| compound | symmetry | theory | remark | semi-local surface gap normalised to the bulk value, E$_g$,surf/E$_g$,bulk [%] |
|---|---|---|---|---|
| Pb$_2$S$_5$ | P1 | derived from a search for surface states (r2SCAN+rVV10) | a learned potential puts a cut that couldn't be used 0.06 J/m² lower; a narrow gap among heavy atoms, without spin-orbit coupling | 0.00 |
| InGa$_3$N$_4$ | Pmn2$_1$ | derived from a search for surface states (r2SCAN+rVV10) | may differ on a face or cut of like energy | 83 |
| TmAgS$_2$ | I4$_1$md | derived from a search for surface states (r2SCAN) | a learned potential puts a cut that couldn't be used 0.08 J/m² lower; 4f levels left out | 96 |
| ZnIn$_2$SnO$_6$ | R3 | derived from a search for surface states (r2SCAN) | may differ on a face or cut of like energy; a learned potential puts a cut that couldn't be used 0.25 J/m² lower | 67 |
| TiW$_2$O$_8$ | C2/c | derived from a search for surface states (r2SCAN) | - | 97 |
| boron subphosphide | R-3m | derived from a search for surface states (r2SCAN) | may differ on a face or cut of like energy | 54 |
| copper zinc silicon sulfide | Pc | derived from a search for surface states (r2SCAN) | - | 95 |
| BaTe$_2$O$_6$ | Cmcm | derived from a search for surface states (r2SCAN) | - | 100 |